First-principles data

Task: estimate the rev-vdW-DF2 result for the band of the Hf-O stretch of OH bonded to Hf (mixed with the bend of OH bonded to Hf; the 2nd highest in wavenumber of 3 such; one mode per cell) at the reacting site before the step Hf-O-H* + HfCl4 → Hf-O-HfCl3* + HCl (earlier: HfCl4 binds at O-H and loses Cl as HCl, then H2O replaces the grafted group's Cl with OH, releasing HCl (three times)) on α-cristobalite SiO2(101) with 4.9 single silanols per nm² (1.6 nm² cell) (remark: such values missed their lab check in r2SCAN+rVV10; less sure, as it couples to atoms that were held).
Answer: harmonic wavenumber 609 cm^-1